Calculated properties

When a (1 0 0)-oriented SbScTe surface [I4/mmm] (6.2 Å thick) is calculated with GGA-PBEsol, the surface energy is 0.84 J/m².

We ran DSH on Al₂As₈GaIn₅ [Pm] and found that its calculated widest gap near the Fermi level is 1.088 eV and its calculated gap between filled and empty levels is 1.088 eV.

Experimentally, bulk Sb2S3 (orthorhombic, Pnma) has a band gap of 1.72 eV (298 K, direct). We ran rVV10 on a sheet of Sb2S3 [P21/m] (3 layers) and found that its calculated band gap is 0.90 eV.

We ran r²SCAN on P substituting for O (site 4 of 4) in Ba3Sr4O7 [Immm] (1 in 14) and found that its substitution energy is 5.31 eV.

When Fe5Ni7 [C2/m] is calculated with HSE (remark: doubtful: the cells may be in different spin or electronic states, so their differences needn't come from the stated change), the net moment is 1.68 μB per atom.

We ran HSE on neutral antisite cadmium on the zinc sublattice (site 6 of 7) in CdS₆Se₂Zn₇ [P3m1] (vs. pure elements, 48 atoms/cell) (remark: doubtful: it includes the strain energy of another functional's geometry) and found that its defect formation energy is 0.65 eV.

We ran MACE-MPA-0 (machine-learned potential) on the (100) surface of CoNi2Au3Sn6 [C2/m] (19.0 Å film) and found that its surface energy is 0.93 J/m².

When a (1 1 0)-oriented InNb₂Ti₂ surface [C2/m] (12.7 Å thick) is calculated with r²SCAN, the surface energy is 2.04 J/m².

We ran r²SCAN on Ge₂SnTe₄ [C2/m] and found that its calculated band gap is 0.00 eV.

We ran r2SCAN+D4 on a (0 1 0)-oriented BrHNa₂O surface [P2₁/m] (5.6 Å thick) and found that its ionization potential is 5.22 eV.

When AgAu₃Cu₂Ga₄ [Amm2] is calculated with HSE, the calculated band gap is 0.00 eV.

We ran r²SCAN on FeMn₂Ni₈Pt [Cm] and found that its lattice constant a is 8.789 Å, its lattice constant b is 5.088 Å, its lattice constant c is 6.207 Å, its density is 9.936 g/cm³, its mean distance to the nearest neighbour is 2.495 Å and its β of the conventional cell is 90.18 °.

We ran HSE on substitutional gallium on the germanium site in Co₂GeLa₂Si [P4mm] (substitution level 1/4) and found that its density of states within about 0.4 eV of the Fermi level is 0.417 states/eV per atom, its spin polarisation near the Fermi level is 4.80 %, its net spin moment of the cell is 8.838 μB and its largest spin moment on one atom is 1.618 μB.

When a (1 1 0)-oriented Ag₃SiTe₄ surface [Pmn2₁] (11.3 Å thick) is calculated with HSE03, the work function is 5.37 eV.

We ran HSE on a (1 1 0)-oriented GeIrSr₂ surface [Amm2] (9.5 Å thick) and found that its work function is 2.91 eV.

We ran GGA-PBEsol on a (101̄1)-oriented Ag₃Cu₂ surface [R3̄m] (12.0 Å thick) and found that its density of states within about 0.2 eV of the Fermi level is 0.300 states/eV per atom.